DFT results

formula; symmetry; system; theory; remark; result
half-Heusler TaPtGa; -; V_Ga defect, growth conditions giving the lowest defect formation energy; r2SCAN with HSE06 band edges; further charges may be stable; "defect formation energy ΔHD,q (q = +3, EF = EV) 3.01 eV; defect formation energy ΔHD,q (q = -1, EF = EV) 4.40 eV; defect formation energy ΔHD,q (q = -2, EF = EV) 5.43 eV; defect formation energy ΔHD,q (q = -3, EF = EV) 6.54 eV"
(1 0 1) Ti₂Ni₂GaSb surface; I4̄2d, No. 122; top layer Ni, then TiSb, Ni and TiGa, from the bulk band edges; HSE06; -; IP 4.49 eV
ZnTiₓGe₁₋ₓO₃ (x = 0.625); R3̄, No. 148; statistically disordered mixed crystal; r2SCAN; -; "average Ti–O bond length 1.97 Å; average Ge–O bond length 1.91 Å"
GaAl3O6; P-1; interstitial Al; HSE06; -; "(+3/+1) CTL above the VBM 3.97 eV; (+3/+1) CTL below the CBM 1.83 eV"
Mg4P6N12S; I-43m; interstitial S, in the growth that favours it most; r2SCAN with HSE06 band edges; -; defect formation energy ΔHD,q (q = -2, EF = EV) 11.65 eV
Mg₆CdZnO₈; P4/mmm, No. 123; N_O defect, defect at 2f (0, 0.5, 0), synthesis conditions under which it forms most readily; r2SCAN with HSE06 band edges; -; "defect formation energy ΔHD,q (q = 0, EF = EV) 3.24 eV; defect formation energy ΔHD,q (q = -1, EF = EV) 4.38 eV"
(0 1 0) Sr₃IrO₆ surface; P2₁/c, No. 14; top layer O, then O and SrO; r2SCAN; -; shift of the outer O atoms toward the vacuum, relative to the slab midplane -0.45 Å
(101̄1) Sc₃IrGa₅ surface; P6̄2m, No. 189; top layer a half-occupied layer of Ga, then Sc; r2SCAN; -; "γ_avg 1.69 J/m2; isotropic part of the mean tensile surface stress 0.6 N/m"